We ran a tunnelling model on r2SCAN (VASP, relaxed) on Se_Si in the film at the a-Ti₀.₅₀Si₀.₅₀/Si interface (sample 7, site 8, neighbors: 8 Ti, 1 Si) and found that its log₁₀ of the contact resistance-area product in Ω·cm² is -9.20.
When Sn in a void of the film (site 2, with 1 Ti and 6 Si as neighbours) at a contact of amorphous Ti0.50Si0.50 on Si, sample 4 is calculated with a tunnelling model on r2SCAN (VASP, relaxed, spin orbit: False), the log₁₀ of the contact resistance-area product in Ω·cm² is -9.27.
When carbon incorporated interstitially in an amorphous Ti₀.₅₀(Si,Ge)0.50 film contacting Si₀.₅Ge₀.₅ (site 3 of sample 10, with 2 titanium, 1 germanium and 3 silicon neighbors) is calculated with a tunnelling model on r2SCAN (VASP, relaxed), the log₁₀ of the contact resistance-area product in Ω·cm² is -9.13.
When the gallium impurity occupying silicon site 1 in plane 4, surrounded by 4 Si, at an amorphous Co₀.₅₀Si₀.₅₀ contact on silicon (sample 2) is calculated with a tunnelling model on r2SCAN (our DFT code, unrelaxed), the log₁₀ of the contact resistance-area product in Ω·cm² is -9.40.
When the phosphorus impurity occupying silicon site 4 in plane 2, surrounded by 4 Si, at an amorphous Pt₀.₅₀Si₀.₅₀ contact on silicon (sample 2) is calculated with a tunnelling model on HSE06+SOC, the log₁₀ of the contact resistance-area product in Ω·cm² is -8.95.
When the indium impurity occupying silicon site 4 in plane 2, surrounded by 4 Si, at an amorphous Ti₀.₅₀Si₀.₅₀ contact on silicon (sample 24) is calculated with a tunnelling model on HSE06+SOC, the log₁₀ of the contact resistance-area product in Ω·cm² is -9.12.
When wide sample 3 of the a-Ti₀.₅₀(Si,Ge)0.50/Si₀.₅Ge₀.₅ contact stack with one Si atom of the amorphous film (site 11, adjacent to 7 Ti and 3 Si) replaced by Al is calculated with a tunnelling model on HSE06 (our DFT code, unrelaxed), the log₁₀ of the contact resistance-area product in Ω·cm² is -8.88.
When the gallium impurity occupying silicon site 3 in plane 2, surrounded by 4 Si, at an amorphous Zr₀.₅₀Si₀.₅₀ contact on silicon (sample 1) is calculated with a tunnelling model on HSE06+SOC, the log₁₀ of the contact resistance-area product in Ω·cm² is -9.01.
When Ga for Si in plane 3 (site 2, with 1 Ge and 3 Si as neighbours) at a contact of amorphous Ti0.50(Si,Ge)0.50 on Si0.5Ge0.5, sample 13 is calculated with a tunnelling model on HSE06+SOC, the log₁₀ of the contact resistance-area product in Ω·cm² is -9.13.
We ran a tunnelling model on r2SCAN (VASP, relaxed) on B for Ge in plane 1 (site 3, with 3 Ti, 1 Ge and 2 Si as neighbours) at a contact of amorphous Ti0.62(Si,Ge)0.38 on Si0.5Ge0.5, sample 3 and found that its log₁₀ of the contact resistance-area product in Ω·cm² is -9.09.
When B for Si in plane 3 (site 1, with 4 Si as neighbours) at a contact of amorphous Zr0.50Si0.50 on Si, sample 3 is calculated with a tunnelling model on r2SCAN (VASP, relaxed, k points: 4), the log₁₀ of the contact resistance-area product in Ω·cm² is -9.26.
We ran a tunnelling model on r2SCAN (VASP, relaxed) on the phosphorus impurity occupying silicon site 1 in plane 5, surrounded by 4 Si, at an amorphous Ti₀.₅₀Si₀.₅₀ contact on silicon (sample 17) and found that its log₁₀ of the contact resistance-area product in Ω·cm² is -9.56.
We ran a tunnelling model on r2SCAN (VASP, relaxed) on the boron impurity occupying silicon site 2 in plane 3, surrounded by 4 Si, at an amorphous Ti₀.₅₀Si₀.₅₀ contact on silicon (sample 22) and found that its log₁₀ of the contact resistance-area product in Ω·cm² is -9.41.
We ran a tunnelling model on r2SCAN (VASP, relaxed) on the P dopant occupying Si site 2 in layer 3 of an amorphous Ti₀.₅₀(Si,Ge)0.50 contact to Si₀.₅Ge₀.₅ (2 Ge and 2 Si nearest neighbors, sample 9) and found that its log₁₀ of the contact resistance-area product in Ω·cm² is -9.45.
When S in a void of the film (site 3, with 3 Ti, 1 Ge and 3 Si as neighbours) at a contact of amorphous Ti0.50(Si,Ge)0.50 on Si0.5Ge0.5, sample 10 is calculated with a tunnelling model on r2SCAN (VASP, relaxed), the log₁₀ of the contact resistance-area product in Ω·cm² is -9.17.
When S for Si in plane 2 (site 1, with 4 Si as neighbours) at a contact of amorphous Ti0.50Si0.50 on Si, sample 14 is calculated with a tunnelling model on r2SCAN (VASP, unrelaxed), the log₁₀ of the contact resistance-area product in Ω·cm² is -9.44.